Calculated properties

gas-phase reaction [ZnMe(OMe)]2 → 2 ZnMe(OMe) / a collision-limit estimate on CCSD(T)//PBE0-D3(BJ) (remark: not checked against measurements) / log10 of an upper bound on the high-pressure rate constant in s⁻¹ (200 °C): -0.3 / log10 of an upper bound on the high-pressure rate constant in s⁻¹ (300 °C): 3.0 / log10 of an upper bound on the high-pressure rate constant in s⁻¹ (400 °C): 5.3
the reaction CH3CH(CH3)OH* → CH3CH(CH3)O* + H* on Rh(111) precovered with 1.9 (EtCp) per nm², 1.57 nm² cell / rev-vdW-DF2 (remark: this method missed its lab check on clean surfaces' barriers) / activation barrier from the adsorbed reactant: 0.63 eV
Al (space group Fm3̄m), (111) cleavage through a layer of interstitial B, Γ_B = 3.63 nm⁻² (1 per 4 primitive 2D cells), cell charge q = 0, cleaved between atomic planes spaced by 2.30 Å / DFT-r2SCAN / traction (at a rigid opening of 2.2 Å): 3.61 GPa
amorphous In-Ga-Zn oxide (In:Ga:Zn = 4:1:1), O atom (bonded to 2 In and 1 Zn; 3.49 Å from the defect) at interstitial H (charge -1; as H on metal; nearest metals In at 1.8 Å, Zn at 2.0 Å, In at 2.6 Å, Ga at 3.0 Å and Ga at 3.2 Å) / DFT-r2SCAN (remark: not checked against measurements; a learned potential made the glass; usually not the lowest form at this charge; without the cell's charged background, about 0.2 eV higher per unit of positive charge; with the core hole its sign may differ) / initial-state O 1s binding-energy shift (relative to its element's mean in the defect-free film): -0.11 eV / initial-state O 1s binding-energy shift (relative to the same atom without the defect): 0.25 eV